DFT results

V3GeC [Cmcm], r2SCAN structure, axes a < c < b by PBEsol + Boltzmann transport with a constant mean free path (remark: the same calculation in r2SCAN missed its lab check; so anisotropic that a polycrystal's value can lie far from the mean) → ordinary Hall coefficient for B ∥ a and ω$_{cτ}$ ≪ 1 at 295 K (R$_H$ < 0 for electrons) -0.753 ×10⁻¹⁰ m³/C, ordinary low-field Hall coefficient R$_H$ for B ∥ b at 295 K (negative for electrons) -0.702 ×10⁻¹⁰ m³/C, low-field ordinary R$_H$ (295 K, H ∥ c) -7.58 ×10⁻¹⁰ m³/C, direction-averaged ordinary low-field Hall coefficient R$_H$ at 295 K (negative for electrons) -3.01 ×10⁻¹⁰ m³/C
Pd$_5$HgAs [P4/mmm], crystal structure from r2SCAN by PBEsol + Boltzmann transport with a constant relaxation time (remark: the same calculation in r2SCAN missed its lab check on Hall coefficients for a constant mean free path; a component's sign depends on the scattering that is assumed) → ordinary Hall coefficient for B ∥ a and ω$_{cτ}$ ≪ 1 at 295 K (R$_H$ < 0 for electrons) 0.764 ×10⁻¹⁰ m³/C, low-field ordinary R$_H$ (295 K, H ∥ c) -1.36 ×10⁻¹⁰ m³/C, direction-averaged ordinary low-field Hall coefficient R$_H$ at 295 K (negative for electrons) 0.055 ×10⁻¹⁰ m³/C
Lu6Ni2Ga [Immm], r2SCAN structure, axes a < b < c by r²SCAN + SOC + Boltzmann transport with a constant relaxation time (remark: the same calculation in r2SCAN missed its lab check on Hall coefficients for a constant mean free path; a component's sign depends on the scattering that is assumed) → ordinary Hall coefficient for B ∥ a and ω$_{cτ}$ ≪ 1 at 295 K (R$_H$ < 0 for electrons) -1.48 ×10⁻¹⁰ m³/C, ordinary low-field Hall coefficient R$_H$ for B ∥ b at 295 K (negative for electrons) 10.6 ×10⁻¹⁰ m³/C, low-field ordinary R$_H$ (295 K, H ∥ c) 6.41 ×10⁻¹⁰ m³/C, direction-averaged ordinary low-field Hall coefficient R$_H$ at 295 K (negative for electrons) 5.19 ×10⁻¹⁰ m³/C
NiGe$_2$ [Cmce], r2SCAN-optimized geometry, lattice parameters a > b > c by r²SCAN + SOC + Boltzmann transport with a constant mean free path (remark: the same calculation in r2SCAN missed its lab check) → ordinary Hall coefficient for B ∥ a and ω$_{cτ}$ ≪ 1 at 295 K (R$_H$ < 0 for electrons) 4.13 ×10⁻¹⁰ m³/C, ordinary low-field Hall coefficient R$_H$ for B ∥ b at 295 K (negative for electrons) -1.11 ×10⁻¹⁰ m³/C, low-field ordinary R$_H$ (295 K, H ∥ c) -1.62 ×10⁻¹⁰ m³/C, direction-averaged ordinary low-field Hall coefficient R$_H$ at 295 K (negative for electrons) 0.468 ×10⁻¹⁰ m³/C